Calculated properties

Calculations on Ti₂PdSi₂ (#127) with PBEsol yield an elastic constant C33 of 230.0 GPa, an elastic constant C44 of 129.4 GPa, a Poisson's ratio (Hill average) of 0.246, a longitudinal speed of sound in a polycrystal of 7.207 km/s, a transverse speed of sound in a polycrystal of 4.182 km/s and an elastic Debye temperature of 566.9 K.
With PBEsol, we obtain for Y₃ScIn₄ (#123) an elastic constant C33 of 78.74 GPa, an elastic constant C44 of 52.99 GPa and a Poisson's ratio (Hill average) of 0.323.
With PBEsol, we obtain for Mg₃AuZn₈ (#160) an elastic constant C33 of 161.9 GPa, an elastic constant C44 of 33.80 GPa and a Poisson's ratio (Hill average) of 0.294.
With PBEsol, we obtain for MgNb₂Ir₃ (#123) an elastic constant C33 of 278.2 GPa, an elastic constant C44 of 120.2 GPa, a Poisson's ratio (Hill average) of 0.308, a longitudinal speed of sound in a polycrystal of 4.838 km/s, a transverse speed of sound in a polycrystal of 2.550 km/s and an elastic Debye temperature of 341.2 K.
Calculations on Zr₂Al₂Si₂C₅ (#166) with HISS yield an elastic constant C33 of 345.1 GPa, an elastic constant C44 of 173.6 GPa and a Poisson's ratio (Hill average) of 0.202.
With r2SCAN, we obtain for Zr₆AlAs₂ (#189) an elastic constant C33 of 174.4 GPa, an elastic constant C44 of 78.28 GPa, a Poisson's ratio (Hill average) of 0.269, a longitudinal speed of sound in a polycrystal of 5.711 km/s, a transverse speed of sound in a polycrystal of 3.210 km/s and an elastic Debye temperature of 389.3 K.
Calculations on CoIn2 (I4/mcm) with PBEsol yield an elastic constant C33 of 75.81 GPa, an elastic constant C44 of 44.11 GPa, a Poisson's ratio (Hill average) of 0.158, a longitudinal speed of sound in a polycrystal of 3.631 km/s, a transverse speed of sound in a polycrystal of 2.314 km/s and an elastic Debye temperature of 287.6 K.
Calculations on MgLa₃Y₂ (#123) with PBEsol yield an elastic constant C33 of 42.23 GPa, an elastic constant C44 of 28.87 GPa, a Poisson's ratio (Hill average) of 0.294, a longitudinal speed of sound in a polycrystal of 3.207 km/s, a transverse speed of sound in a polycrystal of 1.732 km/s and an elastic Debye temperature of 181.5 K.
With PBEsol, we obtain for La₅Ag₃ (#123) an elastic constant C33 of 41.55 GPa, an elastic constant C44 of 27.03 GPa, a Poisson's ratio (Hill average) of 0.282, a longitudinal speed of sound in a polycrystal of 2.853 km/s, a transverse speed of sound in a polycrystal of 1.572 km/s and an elastic Debye temperature of 172.1 K.
Calculations on RbCdInI₆ (#149) with r2SCAN yield an elastic constant C33 of 9.74 GPa, an elastic constant C44 of 4.91 GPa, a Poisson's ratio (Hill average) of 0.321, a longitudinal speed of sound in a polycrystal of 2.007 km/s, a transverse speed of sound in a polycrystal of 1.031 km/s and an elastic Debye temperature of 95.91 K.
Calculations on Pd4Ag5 (I4/mmm) with PBEsol yield an elastic constant C33 of 189.4 GPa, an elastic constant C44 of 73.82 GPa, a Poisson's ratio (Hill average) of 0.351, a longitudinal speed of sound in a polycrystal of 4.390 km/s, a transverse speed of sound in a polycrystal of 2.101 km/s and an elastic Debye temperature of 281.3 K.
Calculations on Sc5As4Se (I4/m) with PBEsol yield an elastic constant C33 of 217.7 GPa, an elastic constant C44 of 45.18 GPa, a Poisson's ratio (Hill average) of 0.232, a longitudinal speed of sound in a polycrystal of 5.852 km/s, a transverse speed of sound in a polycrystal of 3.457 km/s and an elastic Debye temperature of 421.7 K.
Calculations on Sc4Ag2CuAl (R-3m) with PBEsol yield an elastic constant C33 of 169.2 GPa, an elastic constant C44 of 32.80 GPa, a Poisson's ratio (Hill average) of 0.326, a longitudinal speed of sound in a polycrystal of 5.059 km/s, a transverse speed of sound in a polycrystal of 2.571 km/s and an elastic Debye temperature of 323.4 K.
With PBEsol, we obtain for Y₅InTe₄ (#87) an elastic constant C33 of 169.0 GPa, an elastic constant C44 of 17.89 GPa, a Poisson's ratio (Hill average) of 0.281, a longitudinal speed of sound in a polycrystal of 4.140 km/s, a transverse speed of sound in a polycrystal of 2.286 km/s and an elastic Debye temperature of 248.8 K.
With rVV10, we obtain for Ga₇AlTe₃Se₅ (#156) an elastic constant C33 of 36.23 GPa, an elastic constant C44 of 8.34 GPa and a Poisson's ratio (Hill average) of 0.270.
With r2SCAN, we obtain for TaAu₄ (#87) an elastic constant C33 of 217.8 GPa, an elastic constant C44 of 26.29 GPa, a Poisson's ratio (Hill average) of 0.431, a longitudinal speed of sound in a polycrystal of 3.423 km/s, a transverse speed of sound in a polycrystal of 1.189 km/s and an elastic Debye temperature of 155.6 K.